First-principles data

amorphous Ga2O3, Ga atom (neighbours O at 1.89, 1.92 and 1.97 Å; H at 1.55 Å; nearest metal Ga at 3.12 Å; 1.55 Å from the defect) at interstitial H (charge -1; as H on metal; nearest metals Ga at 1.6 Å, Ga at 2.4 Å, Ga at 2.6 Å, Ga at 2.9 Å and Ga at 2.9 Å) by r2SCAN (remark: such values missed their lab check; a learned potential made the glass; the structure isn't a minimum in HSE06; usually not the lowest form at this charge; the sign means little, as η is near 1) => NQCC C_Q for Ga-71 17.2 MHz, EFG asymmetry parameter η 0.92
amorphous InGaZnO4 (cooled at 3 K/ps), Ga atom (with a share of the trapped electrons; neighbours O at 1.87, 1.87 and 1.92 Å; nearest metal In at 2.61 Å; 1.47 Å from the defect) at an O vacancy (charge 0; the missing O was bonded to 1 In, 1 Ga and 1 Zn; nearest metals Ga at 1.5 Å, Zn at 1.8 Å, In at 1.8 Å, In at 3.4 Å and Zn at 3.4 Å) by LAK on r2SCAN geometries (remark: such values missed their lab check; a learned potential made the glass) => NQCC C_Q for Ga-71 -21.7 MHz, EFG asymmetry parameter η 0.18
amorphous multicomponent oxide with In, Ga and Zn cations in a mole ratio of 2:3:1, Ga atom (bonded to 4 O; 3.43 Å from the defect) at an O vacancy holding one H (charge +1; as H on metal; the missing O was bonded to 1 In, 2 Ga and 1 Zn; nearest metals Ga at 2.0 Å, Ga at 2.2 Å, Zn at 2.2 Å, In at 2.6 Å and Ga at 2.9 Å) by HSE06 on r2SCAN geometries (remark: such values missed their lab check; a learned potential made the glass; includes a lasting rearrangement of the glass; the sign means little, as η is near 1) => NQCC C_Q for Ga-71 12.6 MHz
amorphous multicomponent oxide with In, Ga and Zn cations in a mole ratio of 1:3:2, Ga atom (bonded to 4 O; 3.50 Å from the defect) at an O vacancy holding one H (charge -1; as H on metal; the missing O was bonded to 2 In and 1 Ga; nearest metals In at 1.4 Å, In at 1.8 Å, Ga at 2.3 Å, Zn at 3.4 Å and Zn at 3.4 Å) by LAK on r2SCAN geometries (remark: such values missed their lab check; a learned potential made the glass; metals trap two of the electrons, and in HSE06 such forms are almost never as stable as charge +1) => NQCC C_Q for Ga-71 -14.9 MHz
amorphous multicomponent oxide with In, Ga and Zn cations in a mole ratio of 1:2:1, Ga atom (bonded to 4 O; 3.46 Å from the defect) at interstitial H (charge -1; as H on metal; nearest metals Zn at 1.7 Å, Ga at 1.9 Å, Zn at 2.6 Å, Ga at 2.9 Å and In at 3.0 Å) by r2SCAN (remark: such values missed their lab check; a learned potential made the glass; usually not the lowest form at this charge; includes a lasting rearrangement of the glass; the sign means little, as η is near 1) => NQCC C_Q for Ga-71 -14.0 MHz, EFG asymmetry parameter η 0.90
amorphous Ga-Zn oxide (Ga:Zn = 2:1), Ga atom (bonded to 4 O at 1.80 to 1.93 Å), defect-free, quenched sample 1 by LAK on r2SCAN geometries (remark: such values missed their lab check; a learned potential made the glass) => NQCC C_Q for Ga-71 17.2 MHz
amorphous multicomponent oxide with In, Ga and Zn cations in a mole ratio of 2:2:1, Ga atom (bonded to 5 O; 3.75 Å from the defect) at interstitial H (charge -1; as a hydroxyl; nearest metals In at 2.5 Å, Zn at 2.5 Å, In at 2.9 Å, Zn at 3.0 Å and In at 3.2 Å) by HSE06 on r2SCAN geometries (remark: such values missed their lab check; a learned potential made the glass; metals trap two of the electrons, and in HSE06 such forms are almost never as stable as charge +1; includes a lasting rearrangement of the glass) => NQCC C_Q for Ga-71 12.7 MHz
amorphous multicomponent oxide with In, Ga and Zn cations in a mole ratio of 3:1:1, Ga atom (bonded to 4 O at 1.84 to 1.89 Å), quenched structure 3, no defects by r2SCAN (remark: such values missed their lab check; a learned potential made the glass) => NQCC C_Q for Ga-71 14.1 MHz, EFG asymmetry parameter η 0.61
amorphous multicomponent oxide with In, Ga and Zn cations in a mole ratio of 2:1:1, Ga atom (bonded to 4 O; 3.85 Å from the defect) at interstitial H (charge +1; as a hydroxyl; nearest metals Ga at 2.5 Å, In at 2.7 Å, In at 3.0 Å, In at 3.3 Å and Zn at 3.5 Å) by LAK on r2SCAN geometries (remark: such values missed their lab check; a learned potential made the glass) => NQCC C_Q for Ga-71 20.3 MHz
amorphous oxide of In and Ga in the atomic ratio 2:1, Ga atom (bonded to 4 O; 3.94 Å from the defect) at an O vacancy holding two H (charge +2; as one H on metal and a hydroxyl; the missing O was bonded to 3 In and 1 Ga; nearest metals In at 2.1 Å, Ga at 2.1 Å, In at 2.4 Å, In at 2.6 Å and In at 3.3 Å) by r2SCAN (remark: such values missed their lab check; a learned potential made the glass) => NQCC C_Q for Ga-71 16.6 MHz, EFG asymmetry parameter η 0.23
amorphous multicomponent oxide with In, Ga and Zn cations in a mole ratio of 2:1:2, Ga atom (bonded to 4 O; 3.14 Å from the defect) at an O vacancy (charge +2; the missing O was bonded to 2 In and 1 Zn; nearest metals In at 2.3 Å, In at 2.4 Å, Zn at 2.8 Å, In at 2.8 Å and In at 3.1 Å) by LAK on r2SCAN geometries (remark: such values missed their lab check; a learned potential made the glass) => NQCC C_Q for Ga-71 -9.8 MHz
amorphous Ga-Zn oxide (Ga:Zn = 5:1), Ga atom (bonded to 5 O at 1.89 to 2.13 Å), defect-free, quenched sample 1 by LAK on r2SCAN geometries (remark: such values missed their lab check; a learned potential made the glass) => NQCC C_Q for Ga-71 -17.8 MHz